IGZO in P2/m, No. 10, Li atom occupying a Zn lattice site (Li_Zn), cations ordered, energetically most favourable configuration at each charge
functional: HSE06 hybrid DFT
remark: the supercell may bias an open shell's anisotropy; not checked against measurements
change in formation energy at a hydrostatic volume change of -1.5% (charge 0): -12 meV
change in formation energy at a hydrostatic volume change of +1.5% (charge 0): 2 meV
change in formation energy at -2% biaxial strain in the (001) plane (charge 0): -43 meV
change in formation energy at +2% biaxial strain in the (001) plane (charge 0): 42 meV
change in formation energy at -1% strain under uniaxial stress along [100] (charge 0): 4 meV
change in formation energy at +1% strain under uniaxial stress along [100] (charge 0): -6 meV